formula; space group; theory; rigidity modulus [GPa]; Young's modulus [GPa]
Sn₂Ir₁₁RhSc₂B₂; P4mm; r2SCAN meta-GGA; 131; 337
LiInGeAs; R-3m; r2SCAN+rVV10; 37; 89